Simulation summary

[r2SCAN with spin–orbit coupling] KNaTeF6 (P312): spin splitting ΔEVB = 0.00 meV, spin splitting of the conduction band = 0.00 meV
[r2SCAN with spin–orbit coupling] C20H12ClO2PS (P-1): spin splitting ΔEVB = 0.00 meV, valence-band spin-splitting strength αv = 0.00 eV Å, spin splitting of the conduction band = 0.00 meV, coefficient α of the linear-in-k spin splitting in the conduction band = 0.00 eV Å
[r2SCAN with spin–orbit coupling] BiAuSeS (R3m): spin splitting ΔEVB = 39 meV, spin splitting of the conduction band = 0.00 meV, coefficient α of the linear-in-k spin splitting in the conduction band = 0.27 eV Å
[r2SCAN with spin–orbit coupling] C7H3NF2 (P-1): spin splitting ΔEVB = 0.00 meV, valence-band spin-splitting strength αv = 0.00 eV Å, spin splitting of the conduction band = 0.00 meV, coefficient α of the linear-in-k spin splitting in the conduction band = 0.00 eV Å
[r2SCAN with spin–orbit coupling] C14H11Br2Cu2N5 (P-1): spin splitting ΔEVB = 0.00 meV, valence-band spin-splitting strength αv = 0.00 eV Å, spin splitting of the conduction band = 0.00 meV, coefficient α of the linear-in-k spin splitting in the conduction band = 0.00 eV Å
[r2SCAN with spin–orbit coupling] Rb3Sn2(SO4)2Cl3 (C2/m): spin splitting ΔEVB = 0.00 meV, valence-band spin-splitting strength αv = 0.00 eV Å, spin splitting of the conduction band = 0.00 meV, coefficient α of the linear-in-k spin splitting in the conduction band = 0.00 eV Å
[r2SCAN with spin–orbit coupling] KNbBr6 (C2/c): spin splitting ΔEVB = 0.00 meV, valence-band spin-splitting strength αv = 0.00 eV Å, spin splitting of the conduction band = 0.00 meV, coefficient α of the linear-in-k spin splitting in the conduction band = 0.00 eV Å
[r2SCAN with spin–orbit coupling] Ba2CaSe3 (Fddd): spin splitting ΔEVB = 0.00 meV, valence-band spin-splitting strength αv = 0.00 eV Å, spin splitting of the conduction band = 0.00 meV, coefficient α of the linear-in-k spin splitting in the conduction band = 0.00 eV Å
[r2SCAN with spin–orbit coupling] C5H11O6P (P-1): spin splitting ΔEVB = 0.00 meV, valence-band spin-splitting strength αv = 0.00 eV Å, spin splitting of the conduction band = 0.00 meV, coefficient α of the linear-in-k spin splitting in the conduction band = 0.00 eV Å
[r2SCAN with spin–orbit coupling] Na4MnN3 (C2/c): spin splitting ΔEVB = 0.00 meV, valence-band spin-splitting strength αv = 0.00 eV Å, spin splitting of the conduction band = 0.00 meV, coefficient α of the linear-in-k spin splitting in the conduction band = 0.00 eV Å
[r2SCAN with spin–orbit coupling] PdAlPaO6 (P312): spin splitting ΔEVB = 12 meV, spin splitting of the conduction band = 43 meV
[r2SCAN with spin–orbit coupling] Sr4PS2Cl (I4/mmm): spin splitting ΔEVB = 0.00 meV, valence-band spin-splitting strength αv = 0.00 eV Å, spin splitting of the conduction band = 0.00 meV, coefficient α of the linear-in-k spin splitting in the conduction band = 0.00 eV Å
[r2SCAN with spin–orbit coupling] K3TlAc2O6 (C2/m): spin splitting ΔEVB = 0.00 meV, valence-band spin-splitting strength αv = 0.00 eV Å, spin splitting of the conduction band = 0.00 meV, coefficient α of the linear-in-k spin splitting in the conduction band = 0.00 eV Å
[r2SCAN with spin–orbit coupling] NaYSi2O6 (C2/c): spin splitting ΔEVB = 0.00 meV, valence-band spin-splitting strength αv = 0.00 eV Å, spin splitting of the conduction band = 0.00 meV, coefficient α of the linear-in-k spin splitting in the conduction band = 0.00 eV Å
[r2SCAN with spin–orbit coupling] Ba4AsI5 (C2/m): spin splitting ΔEVB = 0.00 meV, valence-band spin-splitting strength αv = 0.00 eV Å, spin splitting of the conduction band = 0.00 meV, coefficient α of the linear-in-k spin splitting in the conduction band = 0.00 eV Å
[r2SCAN with spin–orbit coupling] Sr3InN3 (P63/m): spin splitting ΔEVB = 0.00 meV, valence-band spin-splitting strength αv = 0.00 eV Å, spin splitting of the conduction band = 0.00 meV, coefficient α of the linear-in-k spin splitting in the conduction band = 0.00 eV Å
[r2SCAN with spin–orbit coupling] Ca3(SeO3)2Cl2 (C2): spin splitting ΔEVB = 0.00 meV, spin splitting of the conduction band = 3 meV
[r2SCAN with spin–orbit coupling] Li4HfS4 (C2/m): spin splitting ΔEVB = 0.00 meV, valence-band spin-splitting strength αv = 0.00 eV Å, spin splitting of the conduction band = 0.00 meV, coefficient α of the linear-in-k spin splitting in the conduction band = 0.00 eV Å
[r2SCAN with spin–orbit coupling] Fr2NaInCl6 (Fm-3m): spin splitting ΔEVB = 0.00 meV, valence-band spin-splitting strength αv = 0.00 eV Å, spin splitting of the conduction band = 0.00 meV, coefficient α of the linear-in-k spin splitting in the conduction band = 0.00 eV Å
[r2SCAN with spin–orbit coupling] C10H12Br2O2 (P-1): spin splitting ΔEVB = 0.00 meV, valence-band spin-splitting strength αv = 0.00 eV Å, spin splitting of the conduction band = 0.00 meV, coefficient α of the linear-in-k spin splitting in the conduction band = 0.00 eV Å
[r2SCAN with spin–orbit coupling] OsO2F3 (Pc): spin splitting ΔEVB = 6 meV, valence-band spin-splitting strength αv = 0.06 eV Å, spin splitting of the conduction band = 11 meV, coefficient α of the linear-in-k spin splitting in the conduction band = 0.10 eV Å
[r2SCAN with spin–orbit coupling] SrMg5Br12 (C2/m): spin splitting ΔEVB = 0.00 meV, valence-band spin-splitting strength αv = 0.00 eV Å, spin splitting of the conduction band = 0.00 meV, coefficient α of the linear-in-k spin splitting in the conduction band = 0.00 eV Å
[r2SCAN with spin–orbit coupling] CCl4 (P2_1/c): spin splitting ΔEVB = 0.00 meV, valence-band spin-splitting strength αv = 0.00 eV Å, spin splitting of the conduction band = 0.00 meV, coefficient α of the linear-in-k spin splitting in the conduction band = 0.00 eV Å
[r2SCAN with spin–orbit coupling] 2H-GeSi: spin splitting ΔEVB = 0.00 meV, spin splitting of the conduction band = 0.00 meV, coefficient α of the linear-in-k spin splitting in the conduction band = 0.08 eV Å